First-principles data

Formula & Space group & Method & Formation energy per atom [eV/atom] \\
\hline
YLa & P$\bar{6}$m2 & PBEsol & 0.05 \\
Zr$_{2}$Hf$_{3}$TiO$_{2}$ & Imm2 & MACE-MPA-0 (machine-learned potential) & -1.43 \\